{"compound": "Sr2IrBiO6", "space_group": "P-1", "method": "DFT (PBEsol)", "remark": "not the ground state", "average volume per atom [Å³ per atom]": 14}
{"compound": "monoclinic ordered MgSnP1.5As0.5", "space_group": "C2", "system": "biaxial ε∥ = +0.75%, (001) plane", "method": "DFT-LDA", "average volume per atom [Å³ per atom]": 25}